LDA gives TiZrC₂ (11-20) (R-3m, no. 166) (film thickness 6.4 Å) (remark: doubtful: it includes the strain energy of another functional's geometry) an E_surf of 3.7 J/m^2. GGA-PBEsol predicts that Pd₄Pt₂GeSi₂ (110) (Amm2, no. 38) (film thickness 5.2 Å) (remark: doubtful: it includes the strain energy of another functional's geometry) has an E_surf of 1.8 J/m^2.